Computed values

Formula & Symmetry & System & Method & Density of states N(E) averaged over approximately E$_{F}$ ± 0.4 eV [states/eV per atom] \\
\hline
PdCdLi$_{2}$ & #225 & neutral Pd-on-Cd antisite defect, simulation box of 32 atoms & r²SCAN & 0.293 \\